uncharged aqueous species [As(C2H4NO2)(OH)2], seesaw, singlet, ligand bound by 1 amine N and 1 carboxyl O; ligand, in any protonation state: glycinate; B3LYP-D4/C-PCM with no outer waters; r(As–N_amine): 2.067 Å; length of the bond between As and the carboxyl O of the ligand: 2.470 Å; minimum As–OH bond distance: 1.797 Å; maximum As–OH bond distance: 1.830 Å